DFT results

| crystal | case | theory | remark | (+2/+1) charge transition level above the VBM at -2% biaxial strain in the (001) plane [eV] |
|---|---|---|---|---|
| hexagonal GaN | nearest-neighbor Mn_Ga–Sn_Ga pair, lowest-energy configuration for each charge state | HSE | the pair may not be bound; a doubtful electronic state; it may have changed its form; not checked against measurements | 0.429 |